Calculated properties

We ran HSE06 on tetragonal AuCd₄ (I4/mmm) (remark: doubtful: it relaxed to a cell whose proportions differ from the given one's by over 8%) and found that its formation energy is -0.06 eV per atom. When tetragonal Pt₂SeO (P4/mmm) is calculated with PBEsol, the formation energy is 0.37 eV per atom. Experimentally, PbF4 (I4/mmm) has a formation enthalpy of -225.1 kcal/mol (single crystal, 298 K). We ran r2SCAN+D3(BJ) on monoclinic lead tetrafluoride (PbF₄) (C2/c) and found that its formation energy is -2.06 eV per atom. We ran mBEEF on triclinic PdO₂F₅ (P1) (remark: doubtful: it includes the strain energy of another functional's geometry) and found that its formation energy is -0.83 eV per atom. We ran r2SCAN on tetragonal NbW₂Re₄ (I4mm) and found that its formation energy is 0.05 eV per atom. We ran PBEsol on triclinic Cd₂Zn₂Hg₂S₃Se₃ (P1) (P1-ordered, unlike-pair fraction 56%) and found that its formation energy is -0.48 eV per atom. When tetragonal Cs₂TlCl₅ (I4mm) is calculated with PBEsol, the formation energy is -1.46 eV per atom. When orthorhombic Cu₂SnSeTe₂ (Cmc2₁) is calculated with r2SCAN, the formation energy is -0.21 eV per atom. We ran BEEF-vdW on tetragonal RhNiCu₃Al₅ (P4mm) and found that its formation energy is -0.46 eV per atom. When cubic cesium lead bromide is calculated with PET-OMat-S (machine-learned potential), the formation energy is -1.44 eV per atom. We ran WC on monoclinic HfNi₃Si₄ (Pm) (remark: doubtful: it includes the strain energy of another functional's geometry) and found that its formation energy is -0.48 eV per atom. When tetragonal Y₆In₃O₂ (I4/mmm) is calculated with HSE06, the formation energy is -1.43 eV per atom. We ran SevenNet-l3i5 (machine-learned potential) on tetragonal Ca₂ScIn₉ (I4/mmm) and found that its formation energy is -0.33 eV per atom. We ran r2SCAN on orthorhombic Pb₃YTe₄ (Cmmm) and found that its formation energy is -0.73 eV per atom. We ran r2SCAN on In3Ga2P3Sb2 (Imm2) and found that its formation energy is -0.26 eV per atom. We ran WC on tetragonal Mn₃Co₄Ga (P4/mmm) (remark: doubtful: it includes the strain energy of another functional's geometry) and found that its formation energy is -0.11 eV per atom. When Au3Ag4Cu2Sb3 (P3m1) is calculated with PBEsol, the formation energy is 0.16 eV per atom. When orthorhombic Ti₂TaRu (Ama2) is calculated with r2SCAN, the formation energy is -0.29 eV per atom. We ran HSE06 on monoclinic Cu₄AgSn (C2) and found that its formation energy is 0.02 eV per atom. We ran MACE-MPA-0+D3(BJ) (machine-learned potential) on tetragonal BaSrCa₂As₂O (I4mm) and found that its formation energy is -1.84 eV per atom. We ran PET-OMat-S (machine-learned potential) on tetragonal Ag₂CdSnTe₄ (I4̄2m) and found that its formation energy is -0.24 eV per atom. We ran PBEsol on Ca4ZnS5 (R-3m) and found that its formation energy is -1.84 eV per atom. We ran SevenNet-l3i5 (machine-learned potential) on orthorhombic yttrium monocarbide (YC) (Cmcm) and found that its formation energy is -0.07 eV per atom. When monoclinic SnPbGe₃Si (Cc) is calculated with WC (remark: doubtful: it includes the strain energy of another functional's geometry), the formation energy is 0.16 eV per atom.